DFT results

1. anatase TiO2:Te (4 Te_Ti per 8 f.u.), one quasi-random cell, stress-free, space group P1: r2SCAN+rVV10 (remark: not checked against measurements; the anatase cell is partly reconstructed; functionals give different forms of the anatase cell) mean distance between tellurium and its coordinating neighbours 1.930 angstrom, shortest Te bond length 1.859 angstrom, Te-site ECoN 3.3, Δr_max(Te) from the ideal site 1.11 angstrom, mean distance between titanium and its coordinating neighbours 1.916 angstrom, shortest Ti bond length 1.765 angstrom